PBEsol run on Y2Mn3CoSn4 [P-4m2] finished: formation energy = -0.2 eV per atom
PBEsol run on LaCdPb [P63mc] finished: volume = 28 Å³ per atom
PBEsol run on monoclinic Cs2CdSnTeSe3 [No. 8] finished: formation energy = -0.8 eV per atom
HSE06 run on rhombohedral HgIn4As4Se [No. 160], [0001], [1-100] shear strain component = +2.25% finished: computed smallest direct gap = 0.251 eV
PBEsol run on orthorhombic Fe5Al6 [No. 71], (010) biaxial strain, ε = +0.5% finished: volume = 13 Å³ per atom
HSE06 run on sulvanite-type Cu3NbS4 finished: computed smallest direct gap = 3.148 eV
PET-OMat-S (machine-learned potential) run on orthorhombic ZrCoNiZn [No. 22], (110) biaxial strain, ε = +3% (remark: doubtful: it relaxed to a cell whose proportions differ from the given one's by over 8%) finished: energy relative to the unstrained cell = 8.503 meV/atom, mean in-plane stress, positive in tension = 3.724 GPa
MS2 run on orthorhombic SnTiO3 [No. 38] finished: formation energy = -2.4 eV per atom
SOGGA run on tetragonal MgTi2Pt9 [No. 123] (remark: doubtful: it includes the strain energy of another functional's geometry) finished: formation energy = -0.8 eV per atom
PBEsol run on Zr2PdNi3In2 [P-4m2] finished: formation energy = -0.5 eV per atom
HSEsol run on trigonal Hf2SnV2S10 [No. 164] finished: computed band gap = 0.0 eV
HSE06+D3 run on cubic Xe [No. 229], [001], [110] shear strain component = +2.4% finished: computed smallest direct gap = 7.353 eV, energy relative to the unstrained cell = 0.223 meV/atom, shear stress = 0.039 GPa; vs measured: unstrained Xe (solid, Fm-3m): band gap = 9.3 eV (55 K)